When Sn2Na2KI7 [Imm2] is calculated with r²SCAN+rVV10, the barycentre of the filled part of the I 5p band referenced to the valence band edge Ev is -2.53 eV.
We ran DFT (r2SCAN) on NbO2 [P-1] and found that its imaginary dielectric function ε2 (interband only) at 3 eV is 1.7 and its imaginary dielectric function ε2 (interband only) at 5 eV is 4.4.
When RhTeI [P21/m] is calculated with r²SCAN+rVV10, the calculated smallest direct band-gap energy Eg,dir is 0.84 eV and the calculated band gap in the presence of spin-orbit coupling is 0.53 eV.
We ran DFT (r2SCAN) on NbP4O12 [C2/c] and found that its C11 is 126 GPa, its C12 is 6.9 GPa, its C13 is 16.9 GPa, its C22 is 75.2 GPa, its C23 is 18.8 GPa and its C33 is 36.3 GPa.
We ran DFT (r2SCAN) on PdBi2CaO6 [R3] and found that its average Bader charge of Ca is 1.57 e, its average Bader charge of Bi is 1.90 e, its average Bader charge of Pd is 1.50 e and its average Bader charge of O is -1.14 e.
When Na2InPuTe4 [P2/m] is calculated with r²SCAN+rVV10, the number of 5s electrons per indium atom in filled states is 1.1, the DOS-weighted average of E − EF over occupied In 5s states is -5.83 eV, the number of 5p electrons per indium atom in filled states is 1.7, the number of 6d electrons per plutonium atom in filled states is 2.1, the number of 5f electrons per plutonium atom in filled states is 5.3 and the DOS-weighted average of E − EF over occupied Pu 5f states is -0.94 eV.
We ran r²SCAN+rVV10 on NiSr4 [Cmce] and found that its C11 is 34.5 GPa, its C12 is 8.1 GPa, its C13 is 9.0 GPa, its C22 is 30.1 GPa, its C23 is 6.0 GPa and its C33 is 32.9 GPa.
We ran r²SCAN+U on CuPdO2 [Pmna] and found that its E_hull is 0.0 meV atom⁻¹ and its density ρ is 7.23 g/cm3.
We ran DFT (r2SCAN) on ZnCu4Ca2Ge3 [P-4m2] and found that its 400–700 nm absorption cross section per volume of a sphere in water in the small-particle limit is 28 μm²/μm³ and its 700–1350 nm absorption cross section per volume of a sphere in water in the small-particle limit is 5.3 μm²/μm³.
We ran DFT (r2SCAN) on ordered Mg0.5Zn0.5InF3 [Fm-3m] and found that its Mg–F nearest-neighbor distance is 2.03 Å, its Zn–F nearest-neighbor distance is 2.07 Å and its In–F nearest-neighbor distance is 2.89 Å.
We ran DFT (r2SCAN) on Au2Mg4Y [P42/mnm] and found that its number of 4d electrons per yttrium atom in filled states is 2.3, its DOS-weighted average of E − EF over occupied Y 4d states is -2.04 eV, its number of 5d electrons per gold atom in filled states is 9.8 and its DOS-weighted average of E − EF over occupied Au 5d states is -5.20 eV.
When Y4N2Te3 [Pnna] is calculated with r²SCAN+rVV10, the Y–N nearest-neighbor distance is 2.22 Å and the Y–Te nearest-neighbor distance is 3.06 Å.